Simulation summary

Task: estimate the hybrid DFT (HSE06) result for Hg2Zn2S3Se in Cm.
Answer: theoretical maximum bandgap in the neighbourhood of the Fermi energy 1.389 eV and theoretical energy gap between occupied and unoccupied states 1.389 eV